{"compound": "W interstitial in a-GeSe", "system": "charge state q = +5, lowest-energy site per supercell, averaged over supercells", "method": "r2SCAN meta-GGA", "remark": "a learned potential made the glass", "Bader effective charge of W, positive for electron loss [e]": 1.04, "total spin moment M_tot [μ_B]": 1}